First-principles data

With LDA, we obtain for an antimony substitutional on tellurium (site 4 of 4) in TiGeTe4 (Cmc2_1) (substitution level 1/24) (remark: doubtful: it includes the strain energy of another functional's geometry) a substitution energy E_sub of 0.44 eV. With r2SCAN+rVV10, we obtain for an antimony substitutional on oxygen in AgNCO (P2_1/m) (substitution level 1/8) (remark: doubtful: differences from other cells or methods may come from unequal k-meshes, smearings or other settings) a maximum atom-resolved spin moment of 0.256 Bohr magnetons. With PBEsol, we obtain for the (110) surface of HfV2P (Cmcm) (12.6 Å film) a surface energy γ of 2.91 J/m². When bulk ZnSe (zincblende, F-43m) is measured, the band gap is 2.67 eV. Calculations on the (11-20) surface of ZnSe (R3m) (8.0 Å thick) with optB88-vdW yield a computed band gap of 2.26 eV. Calculations on Cd2OSe (I-42d) with SCAN+rVV10 yield a formation energy of -0.89 eV/atom. With r2SCAN+D3(BJ)-ATM, we obtain for a selenium substitutional on magnesium in VMgO3 (Cmcm) (substitution level 1/8) (remark: doubtful: it includes the strain energy of another functional's geometry) a substitution energy E_sub of 6.50 eV. Calculations on a neutral vacancy on the germanium sublattice (site 2 of 2) in LuGe2TaO8 (I-4) (calculated in a cell of 24 atoms) with mTASK yield a M_tot per cell of 4 Bohr magnetons and a maximum atom-resolved spin moment of 0.763 Bohr magnetons. With PBEsol, we obtain for a cadmium substitutional on titanium in B11 AgTi (substitution level 1/16) a substitution energy E_sub of 0.75 eV. With PBEsol+D3, we obtain for GaCd2CuS4 (I-42m) a computed band gap of 0.79 eV. With PBEsol, we obtain for a phosphorus substitutional on nitrogen (6-fold site) in VBa2N3 (Cmcm) (substitution level 1/18) a substitution energy E_sub of 1.02 eV. With r2SCAN, we obtain for the (100) surface of Ir2Ca3B (C2/c) (4.5 Å thick) a surface energy γ of 0.99 J/m². With HSE06, we obtain for Ni3IrZr2Si4 (P-4m2) an average DOS within approximately ±0.4 eV of the Fermi level of 0.279 states/eV per atom. Calculations on the (11-20) surface of Zr2NbCN2 (P-3m1) (9.6 Å film) with HSE06 yield an E_vac − EF of 2.82 eV. Calculations on the (010) surface of Ag5IrCa6 (Cmmm) (7.6 Å thick) with HSEsol (remark: doubtful) yield an average DOS within approximately ±0.2 eV of the Fermi level of 0.404 states/eV per atom. With PBEsol, we obtain for ordered Ag2Te0.5Se2.5 (I4/m) a volume of 20.9 Å³ per atom. With LDA, we obtain for CaIr2O6 (P-31m) a net spin moment of 0.22 μB/atom. With r2SCAN, we obtain for a 2D sheet of TlRuOCl4 (C2/m) (layer count 2) an average DOS within approximately ±0.2 eV of the Fermi level of 0.391 states/eV per atom. With AM05, we obtain for an oxygen substitutional on nitrogen in PdMn7N2 (P4/mmm) (substitution level 1/8) (remark: doubtful) an average DOS within approximately ±0.4 eV of the Fermi level of 1.006 states/eV per atom, a spin polarisation near the Fermi level of -17.51 %, a M_tot per cell of 26.48 Bohr magnetons and a maximum atom-resolved spin moment of 3.155 Bohr magnetons. With MVS, we obtain for the (110) surface of U2PtC2 (I4/mmm) (4.9 Å film) an average DOS within approximately ±0.2 eV of the Fermi level of 0.416 states/eV per atom, a spin polarisation near the Fermi level of 77.30 % and a maximum atom-resolved spin moment of 1.982 Bohr magnetons. With PET-MAD-S 1.6 (machine-learned potential), we obtain for Pt5Se3S (P1) a volume of 18.4 Å³ per atom. Calculations on the (110) surface of ordered Ba0.5Sr0.25Ca0.25 (P4mm) (16.9 Å thick) with PBEsol yield a surface energy γ of 0.41 J/m². With TPSS, we obtain for K2SBrCl5 (I4mm) a directionally averaged hole effective mass (harmonic mean) of 1.987 m₀. With r2SCAN, we obtain for Sn7ScRh4 (Imma) (dopant pair: middle) an average DOS within approximately ±0.4 eV of the Fermi level of 0.415 states/eV per atom and an E_int of the pair (< 0 for attraction) of 0.301 eV. Calculations on the (100) surface of KHI2 (I4/mcm) (7.9 Å thick) with HSE12s yield an electron affinity χ of 1.87 eV.